| formula | case | functional | remark | lower limit of log10 of the uptake rate on Cu(111) over that on H-terminated SiC at 150 °C | lower limit of log10 of the uptake rate on Cu(111) over that on H-terminated SiC at 250 °C | lower limit of log10 of the uptake rate on Cu(111) over that on H-terminated SiC at 350 °C | upper limit of log₁₀ of R(Cu(111))/R(H-passivated SiC) at T = 150 °C | upper limit of log₁₀ of R(Cu(111))/R(H-passivated SiC) at T = 250 °C | upper limit of log₁₀ of R(Cu(111))/R(H-passivated SiC) at T = 350 °C |
|---|---|---|---|---|---|---|---|---|---|
| bare Cu(111) versus 4H-SiC(0001), with one H on each top Si atom | initial uptake of methoxo(methyl)bis(methylcyclopentadienyl)hafnium with no inhibitor, precursor pressure at the surface 10 Pa | transition-state theory on rev-vdW-DF2//r2SCAN+rVV10 (no better than guessing on published processes) | this method missed its lab check on sticking probabilities; first steps on ideal surfaces, not a film's selectivity; the limits are for a further step that takes 1 s or no time; this approach missed its lab check on selectivity; uptake on Cu(111) may be too high; uptake on H-terminated SiC may be too low | 15.7 | 12.5 | 10.4 | 23.9 | 19.2 | 16.0 |